DFT results

compound	symmetry	functional	volume [Å³/atom]
Sc4Ni2RhGa	R-3m, no. 166	r²SCAN	16.7